DFT results

1. InCsSiS4 (C2, No. 5): r2SCAN+rVV10 density 3.18 g cm⁻³, cohesive energy per atom 3.97 eV/atom
2. GaIn2FeTe4 (C2, No. 5): HSE06 computed minimum direct band gap 0.66 eV